First-principles data

With r2SCAN+rVV10, we obtain for a 2-atom Ir cluster on bare β-Si3N4(0001) (unreacted with the surface) (remark: this method missed its lab check; the surface is metastable, as it has a lower form) an energy of the heaped or upright form less the flat-lying form of 4.05 eV.

Calculations on W_4 cluster on the clean TiN(100) surface (prior to any reaction with the substrate) with RPBE (remark: the same calculation in r2SCAN+rVV10 missed its lab check) yield an energy of the heaped or upright form less the flat-lying form of 1.65 eV.

Calculations on Ru_4 adsorbed on a 2D h-BN monolayer (prior to any reaction with the substrate) with r2SCAN+rVV10 (remark: this method missed its lab check) yield an energy of the heaped or upright form less the flat-lying form of -0.40 eV.

Calculations on cluster of 6 Ir atoms on Ag(111) (prior to any reaction with the substrate) with r2SCAN+rVV10 (remark: this method missed its lab check) yield an energy of the heaped or upright form less the flat-lying form of 0.69 eV.

With rev-vdW-DF2, we obtain for a 2-atom W cluster on α-cristobalite SiO2(101) with 4.9 NH2 per nm² (unreacted with the surface) (remark: the same calculation in r2SCAN+rVV10 missed its lab check; rests on an intact structure that is metastable against reacting with the surface; the surface is metastable, as it has a lower form; the flat form isn't level) an energy of the heaped or upright form less the flat-lying form of -0.01 eV.

Calculations on cluster of 4 Cu atoms on W(110) (prior to any reaction with the substrate) with PBEsol (remark: the same calculation in r2SCAN+rVV10 missed its lab check) yield an energy of the heaped or upright form less the flat-lying form of 1.32 eV.

Calculations on a 3-atom Mo cluster on Cu(100) (unreacted with the surface) with r2SCAN+rVV10 (remark: this method missed its lab check) yield an energy of the heaped or upright form less the flat-lying form of 1.71 eV.

With HSE06+D3(BJ)//r2SCAN+rVV10, we obtain for tungsten cluster (n = 6) on a monolayer WSe2 support (prior to any reaction with the substrate) (remark: the same calculation in r2SCAN+rVV10 missed its lab check) an energy of the heaped or upright form less the flat-lying form of -2.53 eV.

With r2SCAN+rVV10, we obtain for cluster of 2 Zn atoms on Ru(0001) (prior to any reaction with the substrate) (remark: this method missed its lab check; the program warned about an electronic state) an energy of the heaped or upright form less the flat-lying form of 1.42 eV.

Calculations on a 5-atom Al cluster on bare GaAs(110) (unreacted with the surface) with PBEsol (remark: the same calculation in r2SCAN+rVV10 missed its lab check; the flat form isn't level) yield an energy of the heaped or upright form less the flat-lying form of 0.70 eV.

With HSE06+D3(BJ)//r2SCAN+rVV10, we obtain for a W cluster of 4 atoms on the Si(111) surface, each top Si site bearing a single CH3 (prior to any reaction with the substrate) (remark: the same calculation in r2SCAN+rVV10 missed its lab check; rests on an intact structure that is metastable against reacting with the surface) an energy of the heaped or upright form less the flat-lying form of -0.19 eV.

With r2SCAN+rVV10, we obtain for a 4-atom ruthenium cluster supported on the bare (10-10) surface of wurtzite ZnO (prior to any reaction with the substrate) (remark: this method missed its lab check; its magnetic state differs between methods) an energy of the heaped or upright form less the flat-lying form of 0.13 eV.

With PBEsol, we obtain for a 6-atom Pd cluster on bare tetragonal W2N(001), of the β-Mo2N type (unreacted with the surface) (remark: the same calculation in r2SCAN+rVV10 missed its lab check; the surface is metastable, as it has a lower form; the flat form isn't level) an energy of the heaped or upright form less the flat-lying form of 1.30 eV.

With r2SCAN+rVV10, we obtain for a 5-atom Sn cluster on monolayer MoS2 (unreacted with the surface) (remark: this method missed its lab check) an energy of the heaped or upright form less the flat-lying form of -0.66 eV.

With PBEsol, we obtain for a 6-atom gold nucleus on clean WC(0001) (W-terminated) (prior to any reaction with the substrate) (remark: the same calculation in r2SCAN+rVV10 missed its lab check; a larger cell may hold a lower, longer shape) an energy of the heaped or upright form less the flat-lying form of 0.76 eV.

Calculations on Au_4 cluster on the clean MgO(100) surface (prior to any reaction with the substrate) with PBEsol (remark: the same calculation in r2SCAN+rVV10 missed its lab check; the flat form isn't level) yield an energy of the heaped or upright form less the flat-lying form of -0.62 eV.

Calculations on Zn_2 cluster on the clean AlN(10-10) surface (prior to any reaction with the substrate) with HSE06+D3(BJ)//r2SCAN+rVV10 (remark: the same calculation in r2SCAN+rVV10 missed its lab check; the heaped form may be barely stable, or a saddle) yield an energy of the heaped or upright form less the flat-lying form of 0.47 eV.

Calculations on a 3-atom Au cluster on Ir(111) (unreacted with the surface) with PBEsol (remark: the same calculation in r2SCAN+rVV10 missed its lab check) yield an energy of the heaped or upright form less the flat-lying form of 0.65 eV.

Calculations on a supported Ag_4 cluster on bare c-TaN(100) with a distorted substrate (prior to any reaction with the substrate) with RPBE (remark: the same calculation in r2SCAN+rVV10 missed its lab check; a soft, vacancy-free slab, unlike the real crystal) yield an energy of the heaped or upright form less the flat-lying form of 0.26 eV.

With HSE06+D3(BJ)//r2SCAN+rVV10, we obtain for gold cluster (n = 6) on a monolayer WS2 support (prior to any reaction with the substrate) (remark: the same calculation in r2SCAN+rVV10 missed its lab check; the flat form isn't level) an energy of the heaped or upright form less the flat-lying form of 0.20 eV.

With r2SCAN+rVV10, we obtain for cluster of 5 Pt atoms on Al(111) (prior to any reaction with the substrate) (remark: this method missed its lab check; a larger cell may hold a lower, longer shape; rests on an intact structure that is metastable against reacting with the surface) an energy of the heaped or upright form less the flat-lying form of 1.60 eV.

Calculations on Rh_5/TiO2(110) (rutile, clean surface) (prior to any reaction with the substrate) with r2SCAN+rVV10 (remark: this method missed its lab check; the program warned about an electronic state; depends on the slab's thickness) yield an energy of the heaped or upright form less the flat-lying form of -0.82 eV.

Calculations on a 3-atom Pd cluster on bare GaN(10-10) (unreacted with the surface) with r2SCAN+rVV10 (remark: this method missed its lab check) yield an energy of the heaped or upright form less the flat-lying form of 1.26 eV.

Calculations on copper cluster (n = 4) on a monolayer MoSe2 support (prior to any reaction with the substrate) with rev-vdW-DF2 (remark: the same calculation in r2SCAN+rVV10 missed its lab check) yield an energy of the heaped or upright form less the flat-lying form of 0.01 eV.